CuAu-ordered Ga0.5Al0.5As (No. 115), Ga_Al, in the growth that favours it most by r2SCAN with HSE06 band edges → E_form (EF at midgap) -0.01 eV
CaMgGe (Pnma), La on Ca's site, in the growth that favours it most by r2SCAN with HSE06 band edges (remark: further charges may be stable) → E_form (EF at midgap) 0.20 eV